DFT results

InAlN2 (Pmc21), +1.6% biaxial strain in the (001) plane by DFT (LDA) -> calculated minimum direct band gap 1.472 eV [experiment: Al0.5In0.5N (alloy, wurtzite, P63mc): optical gap 2.56 eV (film, sputtered on sapphire, degenerate n-type 10^20-10^21 cm-3, Burstein-Moss shifted)]
rocksalt calcium selenide (Fm-3m, No. 225) by PBE+D3 -> cell volume per atom 26 Å^3/atom
Al2PAs (R3m, No. 160), uniaxially strained by -0.75% along [11-20] by HSE06@PBE -> calculated band gap 2.0 eV
B2 NiAl (Pm-3m) by DFT (r2SCAN) -> electronic density of states near the Fermi level (within about 0.2 eV) 0.396 states/eV per atom, average Fermi velocity 7.630 10⁵ m/s
Zn2PBr, nanosheet by DFT-PBEsol -> lowest optical phonon frequency at Γ (imaginary shown as negative) 49.57 1/cm
Sr2TiCrO6 (P4/mmm, No. 123) by DFT (r2SCAN) -> calculated band gap 0.0 eV
Y2Sc2GaN5 (R3m, No. 160) by MACE-MPA-0 (machine-learned potential) -> VRH shear modulus G 97.58 GPa, polycrystalline Young's modulus (Hill) 247.4 GPa, single-crystal elastic constant C11 328.2 GPa, single-crystal elastic constant C12 115.3 GPa, single-crystal elastic constant C13 90.23 GPa, single-crystal elastic constant C33 351.2 GPa
In4Te2SeS (P3m1, No. 156), P3m1-type order, 0% pairs of dissimilar atoms by PBE+D3(BJ) -> cell volume per atom 31 Å^3/atom